First-principles data

molybdenum sulfide selenide(0001) slab (space group P-3m1, #164) by HSE06, as a correction to r2SCAN+rVV10 (remark: edges about 0.8 eV deeper on a face of like energy) -> HSE06 ionisation potential (IP) 4.70 eV, electron affinity (EA) from the HSE06 hybrid functional 3.68 eV
Cu2InAlSe4 (space group I-4), (110) surface by HSE06, as a correction to r2SCAN -> HSE06 ionisation potential (IP) 5.83 eV, electron affinity (EA) from the HSE06 hybrid functional 4.23 eV
DySeF(001) slab (space group P4/nmm, #129) by HSE06, as a correction to r2SCAN+rVV10 (remark: 4f levels left out) -> HSE06 ionisation potential (IP) 6.60 eV, depth of the HSE06 conduction band edge below the vacuum level at the most stable surface 5.01 eV
ZnGa2SiAs4 (space group I-42m), (110) surface by HSE06, as a correction to r2SCAN+rVV10 -> HSE06 ionisation potential (IP) 5.38 eV, depth of the HSE06 conduction band edge below the vacuum level at the most stable surface 3.66 eV
calcium orthostannate(111) slab (space group Pbam, #55) by HSE06, as a correction to r2SCAN+rVV10 -> HSE06 ionisation potential (IP) 6.19 eV, electron affinity (EA) from the HSE06 hybrid functional 1.66 eV
Rb4CdP2 (space group R-3m), (11-20) surface, atoms: as cut by HSE06, as a correction to r2SCAN+rVV10 -> HSE06 ionisation potential (IP) 3.50 eV, electron affinity (EA) from the HSE06 hybrid functional 2.18 eV
ZnGaPS(010) slab (space group Pmm2, #25) by HSE06, as a correction to r2SCAN+rVV10 (remark: from the mean of two faces 0.7 eV apart) -> HSE06 ionisation potential (IP) 5.74 eV, depth of the HSE06 conduction band edge below the vacuum level at the most stable surface 4.00 eV
CuTaO3(110) slab (space group C2/m, #12) by HSE06, as a correction to r2SCAN+rVV10 -> HSE06 ionisation potential (IP) 6.81 eV, electron affinity (EA) from the HSE06 hybrid functional 3.89 eV
manganese bismuth selenide(001) slab (space group C2/m, #12) by HSE06, as a correction to r2SCAN+rVV10 -> HSE06 ionisation potential (IP) 5.14 eV, electron affinity (EA) from the HSE06 hybrid functional 3.68 eV
Sr2CaZr3O9(110) slab (space group P4/mmm, #123), atoms: as cut, against: GaAs by HSE06, as a correction to r2SCAN+rVV10 -> HSE06 ionisation potential (IP) 9.25 eV, electron affinity (EA) from the HSE06 hybrid functional 4.37 eV
Cu2GaAlSe4(101) slab (space group I-4, #82) by HSE06, as a correction to r2SCAN+rVV10 -> HSE06 ionisation potential (IP) 5.73 eV, depth of the HSE06 conduction band edge below the vacuum level at the most stable surface 3.90 eV
La2MgSnO6(010) slab (space group P21/c, #14) by HSE06, as a correction to r2SCAN+rVV10 -> HSE06 ionisation potential (IP) 7.09 eV, depth of the HSE06 conduction band edge below the vacuum level at the most stable surface 1.22 eV
SrBi2Te4(0001) slab (space group R-3m, #166) by HSE06, as a correction to r2SCAN+rVV10 -> HSE06 ionisation potential (IP) 5.48 eV, electron affinity (EA) from the HSE06 hybrid functional 4.36 eV
NaInW2O8 (space group P2/c), (010) surface by HSE06, as a correction to r2SCAN+rVV10 -> HSE06 ionisation potential (IP) 8.10 eV, electron affinity (EA) from the HSE06 hybrid functional 3.32 eV
ZnGaAsS(11-20) slab (space group R3m, #160) by HSE06, as a correction to r2SCAN+rVV10 -> HSE06 ionisation potential (IP) 5.51 eV, electron affinity (EA) from the HSE06 hybrid functional 3.47 eV
Lu2MoO6(110) slab (space group C2/c, #15), atoms: as cut, against: SiC by HSE06, as a correction to r2SCAN -> HSE06 ionisation potential (IP) 10.94 eV, electron affinity (EA) from the HSE06 hybrid functional 7.50 eV
Hg3SiO2F6 (space group P-3m1), (10-11) surface, atoms: as cut by HSE06, as a correction to r2SCAN+rVV10 -> HSE06 ionisation potential (IP) 7.83 eV, electron affinity (EA) from the HSE06 hybrid functional 4.11 eV
SbB3O6(20-1) slab (space group C2, #5) by HSE06, as a correction to r2SCAN+rVV10 -> HSE06 ionisation potential (IP) 8.43 eV, electron affinity (EA) from the HSE06 hybrid functional 3.18 eV
normal spinel magnesium aluminate(100) slab by HSE06, as a correction to r2SCAN+rVV10 -> HSE06 ionisation potential (IP) 7.37 eV, depth of the HSE06 conduction band edge below the vacuum level at the most stable surface 0.14 eV
cyanogen(001) slab (space group Pa-3, #205), atoms: as cut, against: Si by HSE06, as a correction to r2SCAN+rVV10 -> HSE06 ionisation potential (IP) 10.09 eV, electron affinity (EA) from the HSE06 hybrid functional 3.72 eV
SrNdCuS3(101) slab (space group Pnma, #62) by HSE06, as a correction to r2SCAN+rVV10 (remark: about 1.0 eV less on a face of like energy; 4f levels left out) -> HSE06 ionisation potential (IP) 6.29 eV, depth of the HSE06 conduction band edge below the vacuum level at the most stable surface 4.21 eV
ZnFeCrO4(110) slab (space group Imma, #74) by HSE06, as a correction to r2SCAN+rVV10 -> HSE06 ionisation potential (IP) 6.02 eV, depth of the HSE06 conduction band edge below the vacuum level at the most stable surface 3.42 eV
Ni2Mn3O8 (space group C2/m), (100) surface by HSE06, as a correction to r2SCAN+U+rVV10 -> HSE06 ionisation potential (IP) 6.43 eV, depth of the HSE06 conduction band edge below the vacuum level at the most stable surface 3.56 eV
ilmenite-type cadmium metagermanate(01-12) slab, against: water by HSE06, as a correction to r2SCAN+rVV10 -> HSE06 ionisation potential (IP) 7.70 eV, electron affinity (EA) from the HSE06 hybrid functional 4.27 eV